Calculated properties

LuFrSe2(11-20) slab in R-3m, #166, 10.3 Å film by r2SCAN -> surface energy 0.48 J m-2
NbGaSr2O6(1 0 0) slab in I4/m, #87, 5.5 Å film by N12 (remark: doubtful: it includes the strain energy of another functional's geometry) -> surface energy 0.83 J m-2
FeCo8Ni3 in P-31m, (10-10) surface, 7.4 Å film by r2SCAN -> surface energy 2.61 J m-2
RhCu2 in P-3m1, (0001) surface, 18.8 Å film by SevenNet-l3i5 (machine-learned potential) -> surface energy 1.28 J m-2